bare W(110), reaction Zr(NMe2)4 → Zr(NMe2)3* + NMe2* (Zr(NMe2)4 = tetrakis(dimethylamido)zirconium), 1.13 nm² cell
functional: RPBE//r²SCAN+rVV10
remark: not checked against measurements
ΔE, separated reactants → adsorbed products: -0.59 eV

bond scission in Mo(NH$_{2}$)F$_{4}$* to give MoF$_{4}$* and NH$_{2}$* on a β-Mo$_{2}$N(001) slab terminated by Mo and N atoms
functional: rev-vdW-DF2
remark: this method puts whole depositions too far uphill
surface reaction energy ΔE, each adsorbate in its own cell: 0.13 eV

methylated amorphous SiO$_{2}$ with 2.8 × 10¹⁴ Si-CH$_{3}$/cm² and 1.4 × 10¹⁴ OH/cm² (SiOCH model), reaction O-H* + SiMe2(tBu)(NMe2) → O-SiMe2(tBu)* + HNMe2 (SiMe2(tBu)(NMe2) = (tert-butyl)(dimethylamino)dimethylsilane), 1.45 nm² supercell
functional: optB88-vdW//r²SCAN+rVV10
remark: not checked against measurements; one patch of a glass that a learned potential made; the slab may have a lower form
ΔE, separated reactants → adsorbed products: -1.69 eV
ΔE$_{r}$ for non-interacting reactants going to non-interacting products: -1.14 eV
desorption energy of the gaseous by-product: 0.55 eV

SiH$_{3}$OH(a) → SiH$_{2}$OH(a) + H(a) on the Mo(111) facet
functional: optB88-vdW//rev-vdW-DF2
remark: not checked against measurements
surface reaction energy ΔE, each adsorbate in its own cell: -1.36 eV

dissociation of adsorbed CH$_{3}$N(CH$_{2}$)CH$_{2}$CN(CH)CH$_{3}$ into adsorbed CH$_{3}$N(CH)CH$_{2}$CN(CH)CH$_{3}$ and H on the Al/Co-terminated CoAl(110) surface
functional: optB88-vdW//rev-vdW-DF2
remark: not checked against measurements
surface reaction energy ΔE, each adsorbate in its own cell: -0.01 eV

bare Si(100), with buckled dimers (p(2×2)), etch step NF3(g) → F (on 1 Si) + NF2 (on 1 Si) (NF3 breaking its N-F bond), 1.18 nm² cell
functional: rev-vdW-DF2//r²SCAN+rVV10
remark: not checked against measurements; its electronic state is in doubt
E$_{rxn}$ at the lowest-energy site found, separated reactants → product: -4.36 eV

AlH(CH$_{3}$CH(CH$_{3}$)O)* decomposition to AlH* and CH$_{3}$CH(CH$_{3}$)O* on the aluminum-terminated (110) surface of Al$_{3}$Ti
functional: rev-vdW-DF2
remark: this method puts whole depositions too far uphill
surface reaction energy ΔE, each adsorbate in its own cell: 0.42 eV

the reaction AlH3F* + RuF4* → RuHF4* + AlH2F* on Ru(0001)
functional: rev-vdW-DF2
remark: this method puts whole depositions too far uphill
surface reaction energy ΔE, each adsorbate in its own cell: 0.37 eV

CH$_{3}$CH(CH$_{2}$)NCHCNC(CH$_{2}$)CH$_{3}$* → CH$_{3}$C(CH$_{2}$)NCCHN* + CH$_{3}$CHCH$_{2}$* step on the Ni-terminated (100) facet of δ-Ni$_{2}$Si, indexed with b < a < c
functional: RPBE//rev-vdW-DF2
remark: not checked against measurements
surface reaction energy ΔE, each adsorbate in its own cell: -0.77 eV

bare Cu(111) slab, reaction [C2H5O]* + Ru(EtCp)2 → EtCp* + [C2H5O]Ru(EtCp) (Ru(EtCp)2 = bis(ethylcyclopentadienyl)ruthenium) at a full inhibitor layer of ethanol (bound by EtOH → C2H5O* + ½ H2; 4.7 per nm²), 1.48 nm² supercell
functional: optB88-vdW//r²SCAN+rVV10
remark: not checked against measurements
ΔE$_{r}$ for non-interacting reactants going to non-interacting products: 2.07 eV

decomposition of adsorbed CH$_{3}$CH$_{2}$CH$_{2}$CH$_{2}$ to adsorbed CH$_{3}$CH$_{2}$CH$_{2}$CH and adsorbed H on the silicon-terminated (10-11) face of hexagonal MoSi$_{2}$
functional: rev-vdW-DF2
remark: not checked against measurements
surface reaction energy ΔE, each adsorbate in its own cell: -0.06 eV

CH$_{3}$CH(CH$_{2}$)OH(a) → CH$_{3}$CH(CH)OH(a) + H(a) on the Rh(111) facet
functional: RPBE//rev-vdW-DF2
remark: not checked against measurements
surface reaction energy ΔE, each adsorbate in its own cell: 0.01 eV

splitting of chemisorbed SiCl$_{4}$ into adsorbed SiCl$_{3}$ and a chlorine adatom on Si-terminated NbSi$_{2}$(10-12)
functional: rev-vdW-DF2
remark: not checked against measurements
surface reaction energy ΔE, each adsorbate in its own cell: -1.19 eV

reaction Ta(N(CH3)2)2(NH2)* → Ta(N(CH3)2)2(NH)* + H* on N-terminated ε-TaN(10-11)
functional: RPBE//rev-vdW-DF2
remark: this method puts whole depositions too far uphill
surface reaction energy ΔE, each adsorbate in its own cell: -1.46 eV

dissociation of adsorbed Ir(CH$_{2}$CHCH$_{2}$)$_{2}$ into adsorbed Ir(CH$_{2}$CHCH$_{2}$)(CH$_{2}$CHCH) and H on the Al/Ir-terminated IrAl(110) surface
functional: RPBE//rev-vdW-DF2
remark: this method puts whole depositions too far uphill; a bond is so stretched that an adsorbate may be little more than its pieces
surface reaction energy ΔE, each adsorbate in its own cell: -0.93 eV

splitting of chemisorbed AlH$_{2}$ into adsorbed AlH and a hydrogen adatom on Al-terminated Al$_{3}$Ta(110)
functional: r²SCAN+rVV10//rev-vdW-DF2
remark: this method puts whole depositions too far uphill
surface reaction energy ΔE, each adsorbate in its own cell: 0.78 eV